DFT results

- tetragonal Ni2ZrSi2 (I4/mmm), Br in an interstitial position: DFT-r2SCAN (remark: with the framework broken) binding energy of a single interstitial Br atom -6.72 eV
- monoclinic Hf2Se3S3 (Pm): DFT-HSE06 calculated bandgap 1.31 eV
- monoclinic HgAg2SiSeS3 (Pc): DFT-r2SCAN cell volume per atom 23.2 A^3/atom
- monoclinic Nb2HgPb3O9 (Cm), neutral vacant O site: DFT-r2SCAN vacancy-induced change in total magnetic moment 0.00 Bohr magnetons